formula	case	theory	remark	result
GaAs:Ti (F-43m, N_Ti = 6.9×10²⁰ cm⁻³, 3.12% of Ga sites)	without spin-orbit coupling, r2SCAN cell size and shape kept as before doping, periodically spaced neutral dopants, local point group -42m	TASK on r2SCAN geometries	not checked against measurements; another form is close in energy, and other methods may prefer it	ratio of doped to pristine conduction band velocity where E$_F$ would lie with one electron per dopant, corrected for the array's zone folding 0.89; unfolded conduction-band spectral weight at the Fermi level expected for one electron per dopant 75 %; Ti character of the CB (at E$_F$ for 1 e⁻ per dopant) 9.8 %; projected weight of the undoped conduction band on the atom to be replaced, at the level one electron per dopant would reach 1.9 %
V-doped 2H-WS$_2$ (P63/mmc) with 3.12% of W sites substituted (5.7×10²⁰ cm⁻³)	neutral dopants periodically arranged in the layered bulk, cell fixed to the undoped r2SCAN+rVV10 one, spin-orbit interaction omitted	HSE06 on r2SCAN+rVV10 geometries	not checked against measurements	ratio of doped to pristine band group velocity at the Fermi level, with supercell folding corrected for 1.01; band-unfolding weight on the Fermi surface 82 %; V-derived fraction of the band at the Fermi level E$_F$ 11 %; contribution of the replaced host atom to the band at the Fermi surface before doping 2.1 %
Zn$_2$SnO$_4$ (P$_{4122}$) containing 7.7×10²⁰ cm⁻³ substitutional Sb on Zn sites (3.12% site fraction)	r2SCAN cell dimensions of the dopant-free crystal, periodic neutral dopants on 4-coordinate sites with O ligands, local point group 2, spin-orbit effects excluded	LAK on r2SCAN geometries	not checked against measurements	ratio of doped to pristine band group velocity at the Fermi level, with supercell folding corrected for 0.91; band-unfolding weight on the Fermi surface 87 %; Sb-derived fraction of the band at the Fermi level E$_F$ 2.8 %; contribution of the replaced host atom to the band at the Fermi surface before doping 1.1 %
3C-SiC (F-43m) containing 1.5×10²¹ cm⁻³ of substitutional S_C (3.12% of the C sublattice)	non-SOC calculation, ordered array of neutral impurities, host at its undoped r2SCAN lattice constants	DFT (r2SCAN)	not checked against measurements; the mass is rough, as the band is strongly mixed	ratio of doped to pristine band group velocity at the Fermi level, with supercell folding corrected for 0.99
P-substituted GaN (P63mc, N-site dopant fraction 2.78%, dopant concentration 1.2×10²¹ cm⁻³)	non-SOC calculation, ordered array of neutral impurities, host at its undoped r2SCAN lattice constants	TASK on r2SCAN geometries	not checked against measurements	ratio of doped to pristine conduction band velocity where E$_F$ would lie with one electron per dopant, corrected for the array's zone folding 0.99; unfolded conduction-band spectral weight at the Fermi level expected for one electron per dopant 95 %; P character of the CB (at E$_F$ for 1 e⁻ per dopant) 0.8 %; projected weight of the undoped conduction band on the atom to be replaced, at the level one electron per dopant would reach 1.8 %
Be-substituted SiGe (F-43m, Si-site dopant fraction 6.25%, dopant concentration 1.5×10²¹ cm⁻³)	periodically doped ordered alloy, neutral impurities, r2SCAN cell parameters from before doping, excluding SOC	LAK on r2SCAN geometries	not checked against measurements	ratio of doped to pristine band group velocity at the Fermi level, with supercell folding corrected for 0.99; band-unfolding weight on the Fermi surface 78 %; Be-derived fraction of the band at the Fermi level E$_F$ 3.8 %; contribution of the replaced host atom to the band at the Fermi surface before doping 2.6 %
F-43m GaSb containing 5.5×10²⁰ cm⁻³ of Tl_Ga defects (3.12% of Ga sites)	periodically arranged neutral impurities, cell dimensions from r2SCAN+rVV10 for the undoped crystal, no spin-orbit interaction	LAK on r2SCAN geometries	not checked against measurements	ratio of doped to pristine conduction band velocity where E$_F$ would lie with one electron per dopant, corrected for the array's zone folding 1; unfolded conduction-band spectral weight at the Fermi level expected for one electron per dopant 98 %; Tl character of the CB (at E$_F$ for 1 e⁻ per dopant) 2.2 %; projected weight of the undoped conduction band on the atom to be replaced, at the level one electron per dopant would reach 1.5 %
4H-SiC (P63mc) with Mg on 1.56% of the C sites (7.6×10²⁰ cm⁻³)	periodic array of neutral dopants, site beside 4 Si (hexagonal), at the undoped r2SCAN lattice, site symmetry m, no spin-orbit coupling	TASK on r2SCAN geometries	not checked against measurements; another form is close in energy, and other methods may prefer it	band velocity relative to the undoped band's, corrected for the dopant array's band folding, valence band, at the level one hole per dopant would reach 0.83; fraction of spectral weight preserved in the unfolded valence band at the energy that one hole per impurity atom would reach 78 %; share of the band on Mg in the valence band at the level that one hole per dopant would reach 0.5 %; undoped valence-band weight on the to-be-substituted atom at E$_F$ for a hole density equal to the dopant density 1.2 %
GaP (F-43m) with Si on 1.56% of the Ga sites (3.9×10²⁰ cm⁻³)	periodic array of neutral dopants, at the undoped r2SCAN lattice, no spin-orbit coupling	TASK on r2SCAN geometries	not checked against measurements	ratio of doped to pristine band group velocity at the Fermi level, with supercell folding corrected for 0.93; band-unfolding weight on the Fermi surface 81 %; Si-derived fraction of the band at the Fermi level E$_F$ 4.2 %; contribution of the replaced host atom to the band at the Fermi surface before doping 0.9 %
B-substituted GaN (P63mc, Ga-site dopant fraction 6.25%, dopant concentration 2.7×10²¹ cm⁻³)	non-SOC calculation, ordered array of neutral impurities, host at its undoped r2SCAN lattice constants	HSE06 on r2SCAN geometries	not checked against measurements	ratio of doped to pristine conduction band velocity where E$_F$ would lie with one electron per dopant, corrected for the array's zone folding 0.87; unfolded conduction-band spectral weight at the Fermi level expected for one electron per dopant 74 %; B character of the CB (at E$_F$ for 1 e⁻ per dopant) 5.4 %; projected weight of the undoped conduction band on the atom to be replaced, at the level one electron per dopant would reach 2.1 %
GaN (P63mc) with Al on 2.78% of the Ga sites (1.2×10²¹ cm⁻³)	periodic array of neutral dopants, at the undoped r2SCAN lattice, no spin-orbit coupling	HSE06 on r2SCAN geometries	not checked against measurements	ratio of doped to pristine conduction band velocity where E$_F$ would lie with one electron per dopant, corrected for the array's zone folding 1; unfolded conduction-band spectral weight at the Fermi level expected for one electron per dopant 100 %; Al character of the CB (at E$_F$ for 1 e⁻ per dopant) 0.4 %; projected weight of the undoped conduction band on the atom to be replaced, at the level one electron per dopant would reach 1.0 %
R3m-structured InGaZnO$_4$ with 4.9×10²⁰ Sb atoms per cubic centimeter in place of 4% of its Zn atoms	crystalline, Ga and Zn in distinct layers, ordered neutral dopants, lattice constants fixed at pristine r2SCAN values, dopant site symmetry m, SOC neglected	TASK on r2SCAN geometries	not checked against measurements	ratio of doped to pristine band group velocity at the Fermi level, with supercell folding corrected for 0.92; band-unfolding weight on the Fermi surface 93 %; Sb-derived fraction of the band at the Fermi level E$_F$ 1.4 %; contribution of the replaced host atom to the band at the Fermi surface before doping 0.3 %
BP (F-43m) with Be on 6.25% of the B sites (2.7×10²¹ cm⁻³)	periodic array of neutral dopants, at the undoped r2SCAN lattice, no spin-orbit coupling	DFT (r2SCAN)	not checked against measurements	ratio of doped to pristine band group velocity at the Fermi level, with supercell folding corrected for 0.98; band-unfolding weight on the Fermi surface 81 %; Be-derived fraction of the band at the Fermi level E$_F$ 5.9 %; contribution of the replaced host atom to the band at the Fermi surface before doping 2.7 %
Br_S-doped wurtzite CdS (P63mc, 6.25% of S sites, 1.2×10²¹ cm⁻³)	neutral dopants in a periodic supercell, lattice constants fixed at the undoped r2SCAN+rVV10 values, without SOC	TASK on r2SCAN geometries	not checked against measurements	ratio of doped to pristine band group velocity at the Fermi level, with supercell folding corrected for 0.99; band-unfolding weight on the Fermi surface 94 %; Br-derived fraction of the band at the Fermi level E$_F$ 2.7 %; contribution of the replaced host atom to the band at the Fermi surface before doping 3.0 %
GaAlAs2 (P-4m2) with Cd on 12.5% of the Ga sites (1.4×10²¹ cm⁻³)	ordered alloy, periodic array of neutral dopants, at the undoped r2SCAN lattice, no spin-orbit coupling	TASK on r2SCAN geometries	not checked against measurements	ratio of doped to pristine band group velocity at the Fermi level, with supercell folding corrected for 0.93; band-unfolding weight on the Fermi surface 70 %; Cd-derived fraction of the band at the Fermi level E$_F$ 7.0 %; contribution of the replaced host atom to the band at the Fermi surface before doping 1.8 %
AlSb:Ge (F-43m, N_Ge = 5.4×10²⁰ cm⁻³, 3.12% of Sb sites)	neutral dopants in a periodic supercell, lattice constants fixed at the undoped r2SCAN+rVV10 values, without SOC	LAK on r2SCAN geometries	not checked against measurements	ratio of doped to pristine band group velocity at the Fermi level, with supercell folding corrected for 0.99; band-unfolding weight on the Fermi surface 97 %; Ge-derived fraction of the band at the Fermi level E$_F$ 3.9 %; contribution of the replaced host atom to the band at the Fermi surface before doping 2.7 %
Se-substituted AlSb (F-43m, Sb-site dopant fraction 6.25%, dopant concentration 1.1×10²¹ cm⁻³)	neutral dopants in a periodic supercell, lattice constants fixed at the undoped r2SCAN+rVV10 values, without SOC	HSE06 on r2SCAN geometries	not checked against measurements; its carriers are neither clearly free nor bound	ratio of doped to pristine conduction band velocity where E$_F$ would lie with one electron per dopant, corrected for the array's zone folding 0.91; unfolded conduction-band spectral weight at the Fermi level expected for one electron per dopant 61 %; Se character of the CB (at E$_F$ for 1 e⁻ per dopant) 7.7 %; projected weight of the undoped conduction band on the atom to be replaced, at the level one electron per dopant would reach 3.4 %
GaAs (F-43m) with Sc on 1.56% of the Ga sites (3.4×10²⁰ cm⁻³)	periodic array of neutral dopants, at the undoped r2SCAN lattice, no spin-orbit coupling	DFT (r2SCAN)	not checked against measurements	ratio of doped to pristine conduction band velocity where E$_F$ would lie with one electron per dopant, corrected for the array's zone folding 0.95; unfolded conduction-band spectral weight at the Fermi level expected for one electron per dopant 91 %; Sc character of the CB (at E$_F$ for 1 e⁻ per dopant) 3.8 %; projected weight of the undoped conduction band on the atom to be replaced, at the level one electron per dopant would reach 0.9 %
P-4m2 phase of Si$_3$Ge with lead substituted for 1.04% of its silicon atoms (3.8×10²⁰ dopants per cm³)	chemically ordered alloy, neutral supercell dopants, site coordinated by 2 Si + 2 Ge, host r2SCAN lattice constants, mm2 site symmetry, SOC neglected	HSE06 on r2SCAN geometries	not checked against measurements; another form is close in energy, and other methods may prefer it	ratio of doped to pristine conduction band velocity where E$_F$ would lie with one electron per dopant, corrected for the array's zone folding 0.99; unfolded conduction-band spectral weight at the Fermi level expected for one electron per dopant 98 %; Pb character of the CB (at E$_F$ for 1 e⁻ per dopant) 0.8 %; projected weight of the undoped conduction band on the atom to be replaced, at the level one electron per dopant would reach 0.7 %
InSb:Zn (F-43m, N_Zn = 4.5×10²⁰ cm⁻³, 3.12% of In sites)	neutral dopants in a periodic supercell, lattice constants fixed at the undoped r2SCAN+rVV10 values, without SOC	DFT (r2SCAN)	not checked against measurements	ratio of doped to pristine band group velocity at the Fermi level, with supercell folding corrected for 0.99; band-unfolding weight on the Fermi surface 99 %; Zn-derived fraction of the band at the Fermi level E$_F$ 0.9 %; contribution of the replaced host atom to the band at the Fermi surface before doping 0.7 %
InSb:Te (F-43m, N_Te = 4.5×10²⁰ cm⁻³, 3.12% of Sb sites)	neutral dopants in a periodic supercell, lattice constants fixed at the undoped r2SCAN+rVV10 values, without SOC	LAK on r2SCAN geometries	not checked against measurements	ratio of doped to pristine band group velocity at the Fermi level, with supercell folding corrected for 0.98; band-unfolding weight on the Fermi surface 97 %; Te-derived fraction of the band at the Fermi level E$_F$ 2.7 %; contribution of the replaced host atom to the band at the Fermi surface before doping 1.5 %
wurtzite CdS (P63mc) with Al on 1.39% of the Cd sites (2.8×10²⁰ cm⁻³)	periodic array of neutral dopants, at the undoped r2SCAN+rVV10 lattice, no spin-orbit coupling	TASK on r2SCAN geometries	not checked against measurements	ratio of doped to pristine band group velocity at the Fermi level, with supercell folding corrected for 1; band-unfolding weight on the Fermi surface 99 %; Al-derived fraction of the band at the Fermi level E$_F$ 0.4 %; contribution of the replaced host atom to the band at the Fermi surface before doping 0.7 %
Bi-substituted ZnO (P63mc, Zn-site dopant fraction 6.25%, dopant concentration 2.6×10²¹ cm⁻³)	non-SOC calculation, ordered array of neutral impurities, host at its undoped r2SCAN lattice constants	DFT (r2SCAN)	not checked against measurements; the mass is rough, as the band is strongly mixed	ratio of doped to pristine band group velocity at the Fermi level, with supercell folding corrected for 0.79
Zn2SnO4 (P4122) with Ti on 25% of the Sn sites (3.1×10²¹ cm⁻³)	periodic array of neutral dopants, at the undoped r2SCAN lattice, no spin-orbit coupling	LAK on r2SCAN geometries	not checked against measurements	ratio of doped to pristine conduction band velocity where E$_F$ would lie with one electron per dopant, corrected for the array's zone folding 0.91; unfolded conduction-band spectral weight at the Fermi level expected for one electron per dopant 81 %; Ti character of the CB (at E$_F$ for 1 e⁻ per dopant) 8.5 %; projected weight of the undoped conduction band on the atom to be replaced, at the level one electron per dopant would reach 5.7 %
Br-substituted ZnTe (F-43m, Te-site dopant fraction 6.25%, dopant concentration 1.1×10²¹ cm⁻³)	neutral dopants in a periodic supercell, lattice constants fixed at the undoped r2SCAN+rVV10 values, without SOC	TASK on r2SCAN geometries	not checked against measurements; the band is ill-defined at some k-points; the mass is rough, as the band is strongly mixed	ratio of doped to pristine band group velocity at the Fermi level, with supercell folding corrected for 0.91